Computed values

HISS run on rhombohedral strontium bismuth zirconium oxide SrBi2ZrO6 [R3, rhombohedral] finished: calculated max. energy gap near E_F = 4.909 eV, calculated HOMO-LUMO gap = 4.909 eV
r²SCAN run on Cu2Sb-type manganese aluminum germanide, neutral V(Mn) defect, 24-atom supercell, referenced to the pure elements finished: E_form = 0.86 eV